Simulation summary

Compound & Case & Theory & Remark & Result \\
\hline
bare Pt(111) & MoO2Cl2 adsorbed on a full inhibitor layer of (dimethylamino)trimethylsilane (bound by SiMe3(NMe2) → SiC5H14N* + ½ H2; 1.8 per nm²), 1.67 nm² cell, gas at 10 Pa & transition-state theory on optB88-vdW//r2SCAN+rVV10 & not checked against measurements; with estimated vibrations & log10(equilibrium coverage) of the molecularly adsorbed species at 400 °C, as a fraction of sites and with reactions neglected -7.9 \\
Yb_Hf at the 180° domain wall on (010) in polar orthorhombic Hf0.5Zr0.5O2 (space group Pca2_1) & wall: locally Pbca with tetragonal pattern reversed and polar layers in register, cation order: alternating planes along c, charge: -1, defect position: (0, 0, 0) in nonpolar parent cell, wall area per defect: 53 Å² & r2SCAN on r2SCAN+rVV10 geometries & not checked against measurements; uncorrected for its images' field, which can attract the wall & domain-wall binding energy of the defect (positive = bound) 0.040 eV; abs(ΔE) between the two domains 0.000 eV \\